| formula | space group | case | functional | remark | result |
|---|---|---|---|---|---|
| Pt5Cu | Pm | - | TM | - | N(E) within ~0.4 eV of EF 1.372 states/eV per atom |
| tetragonal Ag2MnAlS4 | I-4, tetragonal | neutral vacancy on the Ag sublattice (V_Ag) (site 1 of 2), 32-atom cell, μi = μi(pure element) | r2SCAN+rVV10 | - | E_f 1.27 eV |
| tetragonal CaTaNO2 | I4/mcm, tetragonal | (100) surface plane, film 8.1 angstroms in thickness | r²SCAN | - | electron affinity (EA) 3.19 eV |
| tetragonal Mn3Ni2 | P4/mmm, tetragonal | (101) surface plane, film 10.8 angstroms in thickness | PBEsol | doubtful | N(E) within ~0.2 eV of EF 0.884 states/eV per atom; DOS spin polarization near EF -19.00 %; highest spin moment of any atom 3.885 μB |